First-principles data

Crystal & Symmetry & System & Theory & Remark & Axial ⁹¹Zr hyperfine coupling b (A∥ = a + 2b) [MHz] \\
\hline
monoclinic zirconia & P2$_{1}$/c & O vacancy adjacent to F at the O position, charge 0, spin 1/2, on the O site with 4 Zr at a mean 2.21 Å and the O site with 3 Zr at a mean 2.09 Å, about C1 symmetry, nucleus: Zr with 6 O at 2.06 to 2.26 Å, 3.34 Å from the atom with the most spin & PBEsol on HSE06 geometries & hardly checked against measurements for such a metal; the orbital term is left out, and may be large; the isotropic part lacks core polarization & -3.53 \\